trigonal SnSi2Ge3 (No. 156), neutral missing Si atom (v_Si) (site 2 of 2), 24-atom cell by PBE → electronic density of states near the Fermi level (within about 0.4 eV) 0.237 states/eV per atom
NbPBr (P-6m2), neutral Nb vacancy (next to 6 P), under -0.75% of biaxial strain in the (0001) plane, 24-atom cell by PBE+D3(BJ) → electronic density of states near the Fermi level (within about 0.4 eV) 0.539 states/eV per atom
hexagonal SnMoSe4 (No. 187), Sb substituting for Sn (Sb_Sn), 1 in 4 by rev-vdW-DF2 → electronic density of states near the Fermi level (within about 0.4 eV) 0.360 states/eV per atom
Al4Ga8C3 (C2) by PBE+D3 → electronic density of states near the Fermi level (within about 0.4 eV) 0.256 states/eV per atom
Ta2NbC3 (P-3m1), neutral Nb vacancy, 24-atom cell by LDA → electronic density of states near the Fermi level (within about 0.4 eV) 0.278 states/eV per atom
millerite (NiS) (R3m), Cl substituting for S, 16.7% Cl by PBEsol → electronic density of states near the Fermi level (within about 0.4 eV) 0.630 states/eV per atom
tetragonal WMoCuAl5 (No. 123) by LDA → electronic density of states near the Fermi level (within about 0.4 eV) 0.171 states/eV per atom
HfTi3 (P4/mmm), V substituting for Hf, 1 in 8 by r²SCAN → electronic density of states near the Fermi level (within about 0.4 eV) 1.481 states/eV per atom
tetragonal RbFe2Bi2 (No. 139), Sb substituting for Bi (Sb_Bi), 10% Sb by PBEsol → electronic density of states near the Fermi level (within about 0.4 eV) 0.529 states/eV per atom, spin polarisation in the vicinity of the Fermi level 1.37 %, net spin magnetisation per cell 21.88 μ_B, largest single-site spin moment (m_max) 2.231 μ_B
C15 ZrZn2, Ag substituting for Zn (Ag_Zn), 1 in 16 by PBEsol (remark: doubtful) → electronic density of states near the Fermi level (within about 0.4 eV) 0.964 states/eV per atom
orthorhombic Ti3CN2 (No. 65) by r²SCAN → electronic density of states near the Fermi level (within about 0.4 eV) 0.341 states/eV per atom
Zr2InC MAX phase, Sn substituting for In (Sn_In), 1 in 8 by r²SCAN → electronic density of states near the Fermi level (within about 0.4 eV) 0.282 states/eV per atom
hexagonal ScSn3 (No. 194) by PBEsol → electronic density of states near the Fermi level (within about 0.4 eV) 0.590 states/eV per atom
rhombohedral Zr4C3N (No. 166) by LDA → electronic density of states near the Fermi level (within about 0.4 eV) 0.172 states/eV per atom
tetragonal Ta2Se (No. 129), neutral B at an interstitial site (B_i), 24-atom cell by r²SCAN+D3(BJ) → electronic density of states near the Fermi level (within about 0.4 eV) 0.523 states/eV per atom
tetragonal BaMg4Si3 (No. 123), Ge substituting for Si (Ge_Si) (9-fold site), 16.7% Ge by PBE → electronic density of states near the Fermi level (within about 0.4 eV) 0.173 states/eV per atom
tetragonal MnCoPt3Ni3 (No. 99) by PW91 → electronic density of states near the Fermi level (within about 0.4 eV) 1.178 states/eV per atom, spin polarisation in the vicinity of the Fermi level -33.78 %, largest single-site spin moment (m_max) 3.373 μ_B
monoclinic ordered NiGe0.5Si0.5 (No. 11) by PBEsol → electronic density of states near the Fermi level (within about 0.4 eV) 0.297 states/eV per atom
hexagonal TiMoCo6 (No. 187), neutral Ti on the Co site (Ti_Co) (site 2 of 2), 24-atom cell by PBE → electronic density of states near the Fermi level (within about 0.4 eV) 1.047 states/eV per atom, spin polarisation in the vicinity of the Fermi level -4.02 %, largest single-site spin moment (m_max) 0.471 μ_B
rhombohedral Bi, Pb at a substitutional site (Pb_Bi), 12.5% Pb by PBE → electronic density of states near the Fermi level (within about 0.4 eV) 0.436 states/eV per atom
cubic AuLiGa (No. 216) by PBEsol → electronic density of states near the Fermi level (within about 0.4 eV) 0.420 states/eV per atom
B2 LiHg by SCAN → electronic density of states near the Fermi level (within about 0.4 eV) 0.305 states/eV per atom
rhombohedral Co3NiSi4 (No. 146), Au substituting for Ni (Au_Ni), 1 in 4 by PBE → electronic density of states near the Fermi level (within about 0.4 eV) 0.381 states/eV per atom
alpha′-Ag3In (No. 221), neutral native In interstitial (In_i), 32-atom cell by vdW-DF → electronic density of states near the Fermi level (within about 0.4 eV) 0.294 states/eV per atom
monoclinic ZrSe3 (No. 11), neutral missing Se atom (v_Se) (site 2 of 3), 32-atom cell by LDA → electronic density of states near the Fermi level (within about 0.4 eV) 0.118 states/eV per atom
tetragonal CoAg (No. 123) by r²SCAN+rVV10 → electronic density of states near the Fermi level (within about 0.4 eV) 0.585 states/eV per atom, spin polarisation in the vicinity of the Fermi level -53.54 %, largest single-site spin moment (m_max) 2.000 μ_B
SrNbRu2Si2 (P4mm), Bi substituting for Si (site 2 of 2), 25% Bi by LAK → electronic density of states near the Fermi level (within about 0.4 eV) 0.462 states/eV per atom
hexagonal Cu12AlZnBi2 (No. 187), Pb substituting for Bi (Pb_Bi), 25% Pb by PBEsol → electronic density of states near the Fermi level (within about 0.4 eV) 0.307 states/eV per atom
SnBi (Imm2), neutral Bi vacancy, under +2.4% of biaxial strain in the (100) plane, 32-atom cell by PBE → electronic density of states near the Fermi level (within about 0.4 eV) 0.525 states/eV per atom
TiN, Cl substituting for N (Cl_N), 1 in 16 by LAK (remark: doubtful: the k-mesh, or the interpolation on it, may be too coarse) → electronic density of states near the Fermi level (within about 0.4 eV) 0.385 states/eV per atom
V3WC4 (Pm-3m), B substituting for C (next to 6 V), 25% B by LDA → electronic density of states near the Fermi level (within about 0.4 eV) 0.527 states/eV per atom
Hf2Ge (I4/mcm), neutral Hf vacancy, 24-atom cell by r²SCAN → electronic density of states near the Fermi level (within about 0.4 eV) 0.590 states/eV per atom